Computed values

r2SCAN gives IrMgO$_{4}$ [#65] a volumetric mass density of 7.18 g/cc, a formation energy with respect to competing phases of 40 meV per atom, an atomisation energy per atom of 4.83 eV/atom and a DOS at the Fermi level of 0.26 per eV per atom.